Calculated properties

the gas-phase dissociative ionization e⁻ + GeF2Cl → GeFCl + F⁺ + 2 e⁻ | PBE0-D3(BJ)//ωB97X-D3(BJ) (remark: not checked against measurements) | reaction threshold energy from thermochemistry at 0 K: 20.45 eV
the gas-phase dissociative ionization e⁻ + Si(OH)2(OMe)2 → Si(OH)2(OMe) + OCH3⁺ (rearranged) + 2 e⁻ | PBE0-D3(BJ)//ωB97X-D3(BJ) (remark: not checked against measurements) | reaction threshold energy from thermochemistry at 0 K: 12.37 eV
the gas-phase dissociative ionization e⁻ + CuF(dmap) → Cu(dmap)⁺ + F + 2 e⁻, dmap: 1-dimethylamino-2-propoxo | B2GP-PLYP-D3(BJ)//ωB97X-D3(BJ) (remark: not checked against measurements) | reaction threshold energy from thermochemistry at 0 K: 11.55 eV
reaction Si(NCO)2(g) + e⁻ → Si(NCO)(g) + NCO⁻(g) | ωB97M-V//ωB97X-D3(BJ) (remark: not checked against measurements) | reaction threshold energy from thermochemistry at 0 K: 1.30 eV
gas-phase ion-pair formation e⁻ + ZnEt(nBu) → ZnEt⁻ + nBu⁺ (rearranged) + e⁻ | B2GP-PLYP-D3(BJ)//ωB97X-D3(BJ) (remark: not checked against measurements) | reaction threshold energy from thermochemistry at 0 K: 9.14 eV
the gas-phase ion-pair formation e⁻ + OsO2F → OsO2⁺ + F⁻ + e⁻ | PBE0-D3(BJ)//ωB97X-D3(BJ) (remark: not checked against measurements) | reaction threshold energy from thermochemistry at 0 K: 11.68 eV
TaHF2⁺ + H + 2e⁻ channel in electron ionization of gaseous TaH2F2 | ωB97M-V//ωB97X-D3(BJ) (remark: not checked against measurements) | reaction threshold energy from thermochemistry at 0 K: 11.21 eV
the gas-phase dissociative ionization e⁻ + AlMe2(NEt2) → AlMe(NEt2)⁺ + CH3 + 2 e⁻ | r2SCAN-D4//ωB97X-D3(BJ) (remark: not checked against measurements) | reaction threshold energy from thermochemistry at 0 K: 9.09 eV
gas-phase ion-pair formation e⁻ + AlCp → Al⁺ + Cp⁻ + e⁻ | B2GP-PLYP-D3(BJ)//ωB97X-D3(BJ) (remark: not checked against measurements) | reaction threshold energy from thermochemistry at 0 K: 8.05 eV
gas-phase dissociative electron attachment e⁻ + Ti(iPr)(OMe)3 → Ti(OMe)3⁻ + iPr | r2SCAN-D4//ωB97X-D3(BJ) (remark: not checked against measurements) | reaction threshold energy from thermochemistry at 0 K: 2.14 eV
the gas-phase ion-pair formation e⁻ + IrOBr3 → IrBr3⁺ + O⁻ + e⁻ | B2GP-PLYP-D3(BJ)//ωB97X-D3(BJ) (remark: not checked against measurements; a ground state's spin is unsure) | reaction threshold energy from thermochemistry at 0 K: 11.96 eV
gas-phase negative ion formation via e⁻ + CH3F → CH2F⁻ + H | B2GP-PLYP-D3(BJ)//ωB97X-D3(BJ) (remark: not checked against measurements) | reaction threshold energy from thermochemistry at 0 K: 4.10 eV
reaction CBr2I2(g) + e⁻ → CBr2I(g) + I⁻(g) | ωB97M-V//ωB97X-D3(BJ) (remark: not checked against measurements) | reaction threshold energy from thermochemistry at 0 K: -1.34 eV
reaction AlF2(NH2)(g) + e⁻ → AlF(NH2)(g) + F⁻(g) | r2SCAN-D4//ωB97X-D3(BJ) (remark: not checked against measurements) | reaction threshold energy from thermochemistry at 0 K: 3.34 eV
gas-phase dissociative ionization e⁻ + AlCl(NEt2) → AlCl + NEt2⁺ (rearranged) + 2 e⁻ | ωB97M-V//ωB97X-D3(BJ) (remark: not checked against measurements) | reaction threshold energy from thermochemistry at 0 K: 6.73 eV
reaction TaO(NH2)(g) + e⁻ → TaO(g) + NH2⁻(g) | PBE0-D3(BJ)//ωB97X-D3(BJ) (remark: not checked against measurements) | reaction threshold energy from thermochemistry at 0 K: 3.59 eV
ion-pair process e⁻ + SnCl3(NSi2H6)(g) → SnCl3⁻(g) + NSi2H6⁺(g, rearranged) + e⁻ | ωB97M-V//ωB97X-D3(BJ) (remark: not checked against measurements) | reaction threshold energy from thermochemistry at 0 K: 4.96 eV
the gas-phase dissociative electron attachment e⁻ + HfOI2 → HfOI + I⁻ | r2SCAN-D4//ωB97X-D3(BJ) (remark: not checked against measurements) | reaction threshold energy from thermochemistry at 0 K: 0.59 eV
BS(g) + e⁻ → B(g) + S⁻(g) | B2GP-PLYP-D3(BJ)//ωB97X-D3(BJ) (remark: not checked against measurements) | reaction threshold energy from thermochemistry at 0 K: 3.73 eV
HfF2⁺ + F + 2e⁻ channel in electron ionization of gaseous HfF3 | CCSD(T)//ωB97X-D3(BJ) (remark: not checked against measurements) | reaction threshold energy from thermochemistry at 0 K: 14.41 eV
the gas-phase dissociative ionization e⁻ + BFBr2 → BFBr⁺ + Br + 2 e⁻ | ωB97M-V//ωB97X-D3(BJ) (remark: not checked against measurements) | reaction threshold energy from thermochemistry at 0 K: 11.89 eV
gas-phase dissociative electron attachment e⁻ + Ni(CO)3(NCMe) → Ni(CO)3⁻ + MeCN, NCMe: acetonitrile | B2GP-PLYP-D3(BJ)//ωB97X-D3(BJ) (remark: not checked against measurements; the double hybrid and the other functionals disagree; spin-contaminated) | reaction threshold energy from thermochemistry at 0 K: 0.26 eV
the gas-phase dissociative ionization e⁻ + InH2(SiMe3) → InH(SiMe3)⁺ + H + 2 e⁻ | r2SCAN-D4//ωB97X-D3(BJ) (remark: not checked against measurements) | reaction threshold energy from thermochemistry at 0 K: 8.61 eV
the gas-phase dissociative electron attachment e⁻ + GaMeI → GaI⁻ + CH3 | B2GP-PLYP-D3(BJ)//ωB97X-D3(BJ) (remark: not checked against measurements) | reaction threshold energy from thermochemistry at 0 K: 0.44 eV